{"formula": "AgZn2InS4", "sg": "I-4", "case": "wavelength: 405, thickness: 500, diameter: 20, bias: 1.2, gap: HSE06, bands: semilocal", "xc": "a photodiode's simulation (drift-diffusion, with HSE06's gap and AMSET on r2SCAN's bands)", "quantum efficiency at 405 nm [%]": 97, "saturation current density [A/cm²]": 6286.0}